Calculated properties

## CeNiSi [I41md]
r2SCAN results
PDOS(E_F) of cerium 5d orbitals per eV per atom of Ce: 0.67
PDOS(E_F) of cerium 4f orbitals per eV per atom of Ce: 2.16
PDOS(E_F) of nickel 3d orbitals per eV per atom of Ni: 0.47
PDOS(E_F) of silicon 3p orbitals per eV per atom of Si: 0.43

## La₂Cu₃AgGe₄ [P4̄m2, No. 115]
r2SCAN results
PDOS(E_F) of lanthanum 5d orbitals per eV per atom of La: 0.40
PDOS(E_F) of lanthanum 4f orbitals per eV per atom of La: 0.087
PDOS(E_F) of copper 3d orbitals per eV per atom of Cu: 0.13
PDOS(E_F) of silver 4d orbitals per eV per atom of Ag: 0.096
PDOS(E_F) of germanium 4s orbitals per eV per atom of Ge: 0.031
PDOS(E_F) of germanium 4p orbitals per eV per atom of Ge: 0.36

## Ta3MoS6 [P6322]
r2SCAN results
PDOS(E_F) of tantalum 5d orbitals per eV per atom of Ta: 0.080
PDOS(E_F) of molybdenum 4d orbitals per eV per atom of Mo: 0.56
PDOS(E_F) of sulfur 3p orbitals per eV per atom of S: 0.021

## Pd₃PtB₂ [Pm, No. 6]
r2SCAN results
PDOS(E_F) of palladium 4d orbitals per eV per atom of Pd: 0.19
PDOS(E_F) of platinum 5d orbitals per eV per atom of Pt: 0.21
PDOS(E_F) of boron 2p orbitals per eV per atom of B: 0.22

## Sr2CaZn3 [P4/mmm]
r2SCAN results
PDOS(E_F) of strontium 4d orbitals per eV per atom of Sr: 0.78
PDOS(E_F) of calcium 3d orbitals per eV per atom of Ca: 0.65
PDOS(E_F) of zinc 3d orbitals per eV per atom of Zn: 0.005

## LaNi₃ [R3̄m, No. 166]
r2SCAN results
PDOS(E_F) of lanthanum 5d orbitals per eV per atom of La: 0.54
PDOS(E_F) of lanthanum 4f orbitals per eV per atom of La: 0.048
PDOS(E_F) of nickel 3d orbitals per eV per atom of Ni: 0.79

## V3CoNi12 [P4/mmm]
r2SCAN results
PDOS(E_F) of vanadium 3d orbitals per eV per atom of V: 1.46
PDOS(E_F) of cobalt 3d orbitals per eV per atom of Co: 0.84
PDOS(E_F) of nickel 3d orbitals per eV per atom of Ni: 0.40

## Ni₃AuC [Pm3̄m, No. 221]
r2SCAN results
PDOS(E_F) of nickel 3d orbitals per eV per atom of Ni: 0.57
PDOS(E_F) of gold 5d orbitals per eV per atom of Au: 0.089
PDOS(E_F) of carbon 2p orbitals per eV per atom of C: 0.41

## Pd₃Pt₆Ag [P3̄m1, No. 164]
r2SCAN results
PDOS(E_F) of palladium 4d orbitals per eV per atom of Pd: 1.64
PDOS(E_F) of platinum 5d orbitals per eV per atom of Pt: 1.48
PDOS(E_F) of silver 4d orbitals per eV per atom of Ag: 0.091

## NbRuB [Pmma]
r2SCAN results
PDOS(E_F) of niobium 4d orbitals per eV per atom of Nb: 0.73
PDOS(E_F) of ruthenium 4d orbitals per eV per atom of Ru: 0.65
PDOS(E_F) of boron 2p orbitals per eV per atom of B: 0.11

## SrCa₂Al₄ [Immm, No. 71]
r2SCAN results
PDOS(E_F) of strontium 4d orbitals per eV per atom of Sr: 0.52
PDOS(E_F) of calcium 3d orbitals per eV per atom of Ca: 0.40
PDOS(E_F) of aluminum 3p orbitals per eV per atom of Al: 0.46

## Sr₂Au₂Zn₃ [C2/m, No. 12]
r2SCAN results
PDOS(E_F) of strontium 4d orbitals per eV per atom of Sr: 0.75
PDOS(E_F) of gold 5d orbitals per eV per atom of Au: 0.058
PDOS(E_F) of zinc 3d orbitals per eV per atom of Zn: 0.007